First-principles data

We ran SevenNet-0 (machine-learned potential) on Pt₃PdSi₄ [Pm] (uniaxially strained by +2% along [100]) and found that its energy difference ΔE with respect to the unstrained lattice is 1.497 meV per atom and its stress along the uniaxial loading direction (positive for tension) is 1.533 GPa.

When Na3AsSe4 [P-421c] (+2.25% biaxial strain in the (001) plane) is calculated with PET-OMat-S (machine-learned potential), the energy difference ΔE with respect to the unstrained lattice is 2.638 meV per atom and the mean biaxial stress (tension positive) is 0.711 GPa.

We ran GFN1-xTB (tight binding) on SiGe [I-4m2] (+3% uniaxial strain along [110]) and found that its energy difference ΔE with respect to the unstrained lattice is 5.352 meV per atom and its stress along the uniaxial loading direction (positive for tension) is 2.544 GPa.

We ran CHGNet 0.3.0 (machine-learned potential) on InGaO3 [R-3] (-0.5% biaxial strain in the (0001) plane) and found that its energy difference ΔE with respect to the unstrained lattice is 0.500 meV per atom and its mean biaxial stress (tension positive) is -1.421 GPa.

When In₃GaN₄ [Cm] (+1.2% equibiaxial strain in (001)) is calculated with PBE, the energy difference ΔE with respect to the unstrained lattice is 2.853 meV per atom and the mean biaxial stress (tension positive) is 2.511 GPa.

When a two-dimensional crystal of WSSe (uniaxially strained by +0.75% along a shortest lattice vector) is calculated with PBEsol, the energy difference ΔE with respect to the unstrained lattice is 0.622 meV per atom and the 2D uniaxial stress σ (positive in tension) is 0.997 N/m.

When Rb₄PtPdC₄ [P3̄m1] (+3% equibiaxial strain in (0001)) is calculated with revPBE, the energy difference ΔE with respect to the unstrained lattice is 7.122 meV per atom and the mean biaxial stress (tension positive) is 1.253 GPa.

When titanium orthosilicate [Cmmm] (uniaxially strained by +0.8% along [100]) is calculated with MACE-MPA-0 (machine-learned potential), the energy difference ΔE with respect to the unstrained lattice is 0.751 meV per atom and the stress along the uniaxial loading direction (positive for tension) is 3.239 GPa.